Computed values

Compound; Case; Theory; Remark; Result
wurtzite GaN alloyed with Zn and Ti at 8.33% and 8.33% of the cation sites, respectively; (0001) film at +2% biaxial strain, one quasi-random Ga40Zn4Ti4N48 cell; r2SCAN+rVV10; not checked against measurements; "lattice constant a 3.260 Å; lattice constant c 5.112 Å"
anatase-phase TiO2 in which hafnium replaces 1 of the titanium atoms in 8 formula units; stress-free, space group P-42m, the ideal anatase cell's axes a ≤ b; DFT (PBEsol); not checked against measurements; "lattice constant a 3.795 Å; lattice constant b 3.795 Å; lattice constant c 9.704 Å; volume per formula unit 34.93 Å³"
layered hexagonal (held flat) AlN with Er on 33.3% of the cation sites; stress-free, one quasi-random Al32Er16N48 cell; r2SCAN meta-GGA; not checked against measurements; "lattice constant a 3.513 Å; lattice constant c 4.536 Å"
rutile TiO2 with 2 N for O and 1 O vacancy in 16 formula units; lowest arrangement found, stress-free, space group Cm, the ideal rutile cell's axes a ≤ b; r2SCAN+rVV10; not checked against measurements; "lattice constant a 4.596 Å; lattice constant b 4.596 Å; lattice constant c 2.968 Å; volume per formula unit 31.34 Å³; largest deviation of a cell angle from 90° 0.9 degrees"